gaseous ScCp2⁻, triplet, anion of: bis(cyclopentadienyl)scandium by ωB97X-D3(BJ) (remark: a ground state's spin is unsure; more diffuse functions might bind the anion more; the ion is at best metastable) -> center-to-ligand d$_{min}$(Sc–C) 2.450 Å, longest centre–ligand distance r$_{max}$(Sc–C) 2.528 Å, Cg–Sc–Cg angle (Cg = Cp ring centroid) 141 °